Calculated properties

PBEsol+D3(BJ) run on orthorhombic Sn3In5Au4 (No. 42) finished: density of states within about 0.4 eV of the Fermi energy = 0.359 states/eV per atom
HSE06 run on orthorhombic PdSrSi3 (No. 42) finished: density of states within about 0.4 eV of the Fermi energy = 0.257 states/eV per atom
r²SCAN+rVV10 run on tetragonal NbSr2O4 (No. 139), In incorporated on the Nb sublattice (In_Nb), substituted fraction x = 1/5 finished: density of states within about 0.4 eV of the Fermi energy = 0.259 states/eV per atom
PBEsol run on tetragonal SnCuPd2 (No. 123) finished: density of states within about 0.4 eV of the Fermi energy = 0.404 states/eV per atom
HSE06 run on cubic Rh12Ce4Si (No. 229), neutral Rh vacancy (V_Rh) (9-fold site), 34-atom simulation cell finished: density of states within about 0.4 eV of the Fermi energy = 0.611 states/eV per atom
LDA run on tetragonal PtCaN (No. 131), neutral interstitial N (N_i), 24-atom simulation cell finished: density of states within about 0.4 eV of the Fermi energy = 0.337 states/eV per atom
HSE06 run on hexagonal Ti5Ge3 (No. 193), Sc incorporated on the Ge sublattice (Sc_Ge), substituted fraction x = 1/12 finished: density of states within about 0.4 eV of the Fermi energy = 0.492 states/eV per atom
r2SCAN run on cubic InAuNi4 (No. 216), neutral In vacancy (V_In), 24-atom simulation cell (remark: not the ground state; doubtful) finished: density of states within about 0.4 eV of the Fermi energy = 1.104 states/eV per atom